Computed values

1. Ga2HfPd (#62), (1 0 0) surface, 6.5 Å slab: DFT (r2SCAN) surface energy 1.70 J m-2
2. CaCuO2 (#63), (0 0 1) surface, 3.8 Å slab: DFT (PBEsol) surface energy 1.05 J m-2
3. Al2O3 (alumina) (#14), (0 1 0) surface, 12.0 Å slab: hybrid DFT (HSE06) surface energy 1.22 J m-2; vs measured: Al2O3 (phase not stated): mean surface energy 0.905 J/m² (polycrystal)
4. PPdSc (#189), (10-10) surface, 22.6 Å slab: DFT (r2SCAN) surface energy 1.77 J m-2
5. In3Pt2 (#164), (0001) surface, 16.6 Å slab: DFT (PBEsol) surface energy 1.04 J m-2
6. TaAlSi (P3212), (0001) surface, 9.0 Å film: PET-OMAD-S (machine-learned potential) surface energy 2.19 J m-2
7. ordered Ge2.5Si1.5C (#44), (1 0 0) surface, 5.4 Å slab: DFT-LDA (remark: doubtful: the cells may differ in a second way, such as a distortion that only some of them made, so their differences needn't come from the stated change) surface energy 1.27 J m-2
8. BaSe2Zn (#84), (1 0 1) surface, 12.8 Å slab: PET-OMat-S (machine-learned potential) surface energy 0.25 J m-2
9. L21 InPd2Sc, (1 1 0) surface, 4.6 Å slab: WC (remark: doubtful: it includes the strain energy of another functional's geometry) surface energy 1.35 J m-2
10. Al5CuIr4 (#123), (1 1 0) surface, 6.3 Å slab: PET-MAD-S 1.6 (machine-learned potential) surface energy 2.05 J m-2
11. Ta2Nb9 (C2/m), (001) surface, 6.2 Å film: HSEsol (remark: doubtful: it includes the strain energy of another functional's geometry) surface energy 2.88 J m-2
12. Li2CdSiS4 (I-4), (100) surface, 14.0 Å film: HISS (remark: doubtful: it includes the strain energy of another functional's geometry) surface energy 0.59 J m-2
13. BiGaO3 (#14), (0 0 1) surface, 7.5 Å slab: vdW-DF-C09 (remark: doubtful: it includes the strain energy of another functional's geometry) surface energy 0.66 J m-2
14. Sc5In2Al (I4/mmm), (100) surface, 8.9 Å film: DFT-LDA (remark: doubtful: it includes the strain energy of another functional's geometry) surface energy 1.38 J m-2
15. Bi2Li4Sr (#166), (11-20) surface, 4.8 Å slab: r2SCAN+rVV10 surface energy 0.63 J m-2
16. Sc4BBi2 (I4/mmm), (001) surface, 15.0 Å film: SevenNet-l3i5 (machine-learned potential) surface energy 0.51 J m-2
17. CrW5 (#12), (1 1 0) surface, 8.9 Å slab: DFT (r2SCAN) surface energy 3.99 J m-2
18. BaIrP (#64), (0 1 0) surface, 7.7 Å slab: DFT (PBEsol) surface energy 1.44 J m-2
19. Ni2SbSn (#57), (1 0 0) surface, 7.9 Å slab: DFT (PBEsol) surface energy 1.41 J m-2
20. Hf2NNiZn (#129), (1 0 0) surface, 11.9 Å slab: SevenNet-0 (machine-learned potential) surface energy 1.13 J m-2
21. K2MnH6 (Fm-3m), (110) surface, 11.4 Å film: PET-OMat-S (machine-learned potential) surface energy 0.16 J m-2
22. Mn2ZnO6 (P-31m), (10-11) surface, 11.9 Å film: DFT (PBEsol) surface energy 0.46 J m-2
23. SiTi8 (#139), (1 0 0) surface, 4.3 Å slab: DFT (PBEsol) surface energy 2.15 J m-2
24. PtScSn (#186), (11-20) surface, 9.0 Å slab: MACE-MPA-0 (machine-learned potential) surface energy 1.25 J m-2